* Rb3CeSc2Se6 (C2/m): r²SCAN+rVV10 Bader volume averaged over Rb sites 27.9 Å3, Bader volume averaged over Ce sites 21.1 Å3, Bader volume averaged over Sc sites 11.2 Å3, Bader volume averaged over Se sites 36.9 Å3
* C18H32Cl2N12O4Zn (No. 2): r²SCAN+rVV10 Bader volume averaged over Zn sites 9.4 Å3, Bader volume averaged over C sites 10.5 Å3, Bader volume averaged over O sites 19.3 Å3, Bader volume averaged over N sites 13.6 Å3, Bader volume averaged over H sites 4.5 Å3, Bader volume averaged over Cl sites 33.7 Å3
* calcium chromite (CaCr2O4) (No. 227): r²SCAN+U Bader volume averaged over Ca sites 12.9 Å3, Bader volume averaged over Cr sites 8.2 Å3, Bader volume averaged over O sites 13.2 Å3
* Au6Zn2In (C2/m): r²SCAN Bader volume averaged over Au sites 19.8 Å3, Bader volume averaged over Zn sites 11.6 Å3, Bader volume averaged over In sites 16.0 Å3
* Ag5Mg7Y (No. 44): r²SCAN Bader volume averaged over Y sites 20.1 Å3, Bader volume averaged over Mg sites 9.7 Å3, Bader volume averaged over Ag sites 34.7 Å3
* Tl2SrP2O6 (C2/m): r²SCAN Bader volume averaged over Tl sites 28.2 Å3, Bader volume averaged over Sr sites 16.8 Å3, Bader volume averaged over P sites 5.4 Å3, Bader volume averaged over O sites 16.5 Å3
* Tc2Dy (No. 194): r²SCAN Bader volume averaged over Dy sites 15.6 Å3, Bader volume averaged over Tc sites 19.5 Å3
* C20H18 (P-1): r²SCAN+rVV10 Bader volume averaged over C sites 10.4 Å3, Bader volume averaged over H sites 6.8 Å3
* LaPtAlN (P4/nmm): r²SCAN Bader volume averaged over La sites 20.9 Å3, Bader volume averaged over Pt sites 26.2 Å3, Bader volume averaged over Al sites 5.1 Å3, Bader volume averaged over N sites 17.9 Å3
* BiAlPd2Zr2 (No. 122): r²SCAN Bader volume averaged over Zr sites 15.8 Å3, Bader volume averaged over Pd sites 27.1 Å3, Bader volume averaged over Al sites 12.7 Å3, Bader volume averaged over Bi sites 29.0 Å3
* α-lead orthovanadate (No. 5): r²SCAN Bader volume averaged over Pb sites 21.6 Å3, Bader volume averaged over V sites 7.4 Å3, Bader volume averaged over O sites 14.9 Å3
* ZrY2CaN4 (No. 10): r²SCAN Bader volume averaged over Ca sites 11.1 Å3, Bader volume averaged over Y sites 12.8 Å3, Bader volume averaged over Zr sites 11.7 Å3, Bader volume averaged over N sites 15.7 Å3
* RbCdS2O8 (No. 147): r²SCAN Bader volume averaged over Rb sites 26.6 Å3, Bader volume averaged over Cd sites 13.9 Å3, Bader volume averaged over S sites 3.6 Å3, Bader volume averaged over O sites 16.5 Å3
* Bi12Rh4Ca (No. 204): r²SCAN+rVV10 Bader volume averaged over Ca sites 16.8 Å3, Bader volume averaged over Rh sites 20.4 Å3, Bader volume averaged over Bi sites 30.1 Å3
* In2CuLa (No. 139): r²SCAN Bader volume averaged over La sites 22.5 Å3, Bader volume averaged over Cu sites 18.1 Å3, Bader volume averaged over In sites 27.3 Å3
* ordered RuBr0.5Cl2.5 (No. 59): r²SCAN+rVV10 Bader volume averaged over Ru sites 13.0 Å3, Bader volume averaged over Br sites 29.3 Å3, Bader volume averaged over Cl sites 25.7 Å3
* Cs2SiTe2Se (No. 12): r²SCAN+rVV10 Bader volume averaged over Cs sites 41.3 Å3, Bader volume averaged over Si sites 13.3 Å3, Bader volume averaged over Te sites 56.2 Å3, Bader volume averaged over Se sites 40.8 Å3
* C14H9IN4O2 (No. 4): r²SCAN+rVV10 Bader volume averaged over C sites 10.6 Å3, Bader volume averaged over H sites 6.4 Å3, Bader volume averaged over O sites 16.6 Å3, Bader volume averaged over N sites 11.0 Å3, Bader volume averaged over I sites 43.2 Å3
* YbBO3H (No. 14): r²SCAN Bader volume averaged over Yb sites 15.2 Å3, Bader volume averaged over H sites 1.3 Å3, Bader volume averaged over B sites 1.6 Å3, Bader volume averaged over O sites 15.4 Å3
* Na4SrCl6 (Cmcm): r²SCAN Bader volume averaged over Na sites 9.1 Å3, Bader volume averaged over Sr sites 18.9 Å3, Bader volume averaged over Cl sites 34.2 Å3
* Cu2CaSi2 (No. 129): r²SCAN Bader volume averaged over Ca sites 12.8 Å3, Bader volume averaged over Cu sites 15.4 Å3, Bader volume averaged over Si sites 18.1 Å3
* CoCePH (No. 129): r²SCAN Bader volume averaged over Ce sites 19.1 Å3, Bader volume averaged over Co sites 11.2 Å3, Bader volume averaged over P sites 18.7 Å3, Bader volume averaged over H sites 8.2 Å3
* cesium tin bromide (CsSnBr3) (No. 127): r²SCAN+rVV10 Bader volume averaged over Cs sites 42.2 Å3, Bader volume averaged over Sn sites 22.3 Å3, Bader volume averaged over Br sites 41.5 Å3
* ZnCu3Sr2 (No. 69): r²SCAN Bader volume averaged over Sr sites 20.3 Å3, Bader volume averaged over Cu sites 24.1 Å3, Bader volume averaged over Zn sites 24.4 Å3